According to HSE06 (partly with r2SCAN force constants) + T-matrix and Boltzmann transport, Sb replacing B (Sb_B) in zinc-blende boron nitride (charge +1, 1 unpaired electron, no free-carrier scattering, 1e20 defects/cm³) (remark: the same calculation in r2SCAN missed its lab check on dopants that give free carriers; the defect's scattering is probably a little low; leaves out scattering by the defect's spin or reorientation; from a small supercell, whose images affect the defect strongly) has an average rate of phonon scattering by defects at 3 THz of 3.9 ns⁻¹, an average rate of phonon scattering by defects at 4 THz of 28 ns⁻¹, an average rate of phonon scattering by defects at 6 THz of 820 ns⁻¹, an average rate of phonon scattering by defects at 8 THz of 110 ns⁻¹, an average rate of phonon scattering by defects at 12 THz of 98 ns⁻¹ and an average rate of phonon scattering by defects at 16 THz of 140 ns⁻¹.
According to r2SCAN + T-matrix and Boltzmann transport, Co replacing Si (Co_Si) in 3C-silicon carbide (charge +1, no free-carrier scattering, 1e20 defects/cm³) (remark: this method missed its lab check on dopants that give free carriers; the defect's scattering is probably a little low) has an average rate of phonon scattering by defects at 2 THz of 0.14 ns⁻¹, an average rate of phonon scattering by defects at 3 THz of 0.80 ns⁻¹, an average rate of phonon scattering by defects at 4 THz of 3.5 ns⁻¹, an average rate of phonon scattering by defects at 6 THz of 88 ns⁻¹, an average rate of phonon scattering by defects at 8 THz of 120 ns⁻¹ and an average rate of phonon scattering by defects at 12 THz of 73 ns⁻¹.
According to r2SCAN + T-matrix and Boltzmann transport, a vacancy on O's site in bixbyite In2O3 [Ia-3] (charge +2, no free-carrier scattering, 1e20 defects/cm³) (remark: this method missed its lab check on dopants that give free carriers; the defect's scattering is probably a little low; the change in the bonds probably reaches beyond the atoms calculated; a lower structure may have been missed; this charge state may not be the stable one) has an average rate of phonon scattering by defects at 0.5 THz of 0.042 ns⁻¹, an average rate of phonon scattering by defects at 1 THz of 0.68 ns⁻¹, an average rate of phonon scattering by defects at 1.5 THz of 3.6 ns⁻¹, an average rate of phonon scattering by defects at 2 THz of 13 ns⁻¹, an average rate of phonon scattering by defects at 3 THz of 68 ns⁻¹ and an average rate of phonon scattering by defects at 4 THz of 63 ns⁻¹.
According to HSE06 (partly with r2SCAN force constants) + T-matrix and Boltzmann transport, Cl replacing O (Cl_O) in bromellite (beryllium oxide) (charge +1, no free-carrier scattering, 1e20 defects/cm³) (remark: the same calculation in r2SCAN missed its lab check on dopants that give free carriers; the defect's scattering is probably a little low) has an average rate of phonon scattering by defects at 3 THz of 0.47 ns⁻¹, an average rate of phonon scattering by defects at 4 THz of 1.9 ns⁻¹, an average rate of phonon scattering by defects at 6 THz of 24 ns⁻¹, an average rate of phonon scattering by defects at 8 THz of 170 ns⁻¹, an average rate of phonon scattering by defects at 12 THz of 86 ns⁻¹ and an average rate of phonon scattering by defects at 16 THz of 99 ns⁻¹.